{"compound": "cerium-doped HfO₂, antipolar orthorhombic phase (Pbca), dopant concentration 25% of cation sites", "system": "fully relaxed Hf₂₄Ce₈O₆₄ supercell, one special quasi-random structure", "method": "r2SCAN", "remark": "not checked against measurements", "energy relative to the polar Pca21 phase [meV per formula unit]": -0.2}
{"compound": "dimer-reconstructed Si(100)-(2×1) surface with each dimer atom capped by one H", "system": "etch step (*Si)2(*SiH)SiF + HF(g) + NH3(g) → (*Si)2SiF2 + *SiH2 + NH3(g) (HF breaking the Si-Si dimer bond, with NH3 as the proton's relay), 1.18 nm² surface cell", "method": "HSE06-D3(BJ)//r²SCAN+rVV10", "remark": "r2SCAN+rVV10 missed its lab check on barriers; a higher saddle may lie on the way; the saddle covers only a later part of the step", "activation barrier (from the adsorbed state) [eV]": 0.44, "transition-state energy (relative to the separated reactants) [eV]": -0.46}
{"compound": "monoclinic HfO2", "space_group": "P21/c", "system": "Ni on Hf's site, charge +2, spin 1, about C1 symmetry, nucleus: Hf with 7 O at 2.02 to 2.33 Å, 2.33 Å from the atom with the most spin", "method": "r²SCAN on HSE06 geometries", "remark": "a lower, rearranged state exists", "net spin on the atom (in its Voronoi cell) [electrons]": -0.020}
{"compound": "hydroxylated α-cristobalite SiO₂(101) (4.9 OH/nm², single silanols)", "system": "etch step (*O)3SiF + PF5(g) → (*O)2SiF2 + *OPF4 (PF5 breaking the Si-O back bond), 1.63 nm² surface cell", "method": "transition-state theory on r²SCAN+rVV10", "remark": "this method missed its lab check on barriers", "log10 of the rate of crossing the barrier in s⁻¹ (from the gas at 1 Torr, per free site, 25 °C)": -13.6, "log10 of the rate of crossing the barrier in s⁻¹ (from the gas at 1 Torr, per free site, 250 °C)": -7.9, "log10 of the rate of crossing the barrier in s⁻¹ (from the gas at 1 Torr, per free site, 600 °C)": -4.6, "log10 of the rate constant of crossing the barrier in s⁻¹ (from the adsorbed state, 25 °C)": -7.5, "log10 of the rate constant of crossing the barrier in s⁻¹ (from the adsorbed state, 250 °C)": 0.1, "log10 of the rate constant of crossing the barrier in s⁻¹ (from the adsorbed state, 600 °C)": 4.1}